DFT results

amorphous La2Hf2O7, reaction La-O + HF → La-F + H-O of one molecule with one La-O bond, at one 2.55 Å bond picked as typical, with the attacked La bonded to 8 O, and the leaving O to 1 Hf and 3 La at angles of 90°, 102° and 103° to the bond by r²SCAN+rVV10 (remark: this method missed its lab check on reaction energies; a learned potential made the glass; other bonds change too; the search is unsure in glasses with a metal; the molecule falls apart with no barrier; the attacked bond doesn't fully break) -> ΔG of reaction at 25 °C, 1 bar per gas 0.04 eV, ΔG of reaction at 400 °C, 1 bar per gas 0.62 eV, ΔG of reaction at 900 °C, 1 bar per gas 1.38 eV
hydrogenated amorphous silicon, with 10% H (modelled as H12Si108), reaction Si-H + HBr → Si-Br + H2 of one molecule with one Si-H bond, at one 1.49 Å bond picked for a low transition state, with the attacked Si bonded to H at 1.49, Si at 2.32, Si at 2.32 and Si at 2.35 Å, and the leaving H to 1 Si by r²SCAN+rVV10 (remark: this method missed its lab check on reaction energies; a learned potential made the glass; some cells of the glass have a lower form) -> Gibbs energy of reaction ΔrG (25 °C, by-product as a free gas, all partial pressures 1 bar) -0.35 eV, Gibbs energy of reaction ΔrG (400 °C, by-product as a free gas, all partial pressures 1 bar) -0.26 eV, Gibbs energy of reaction ΔrG (900 °C, by-product as a free gas, all partial pressures 1 bar) -0.16 eV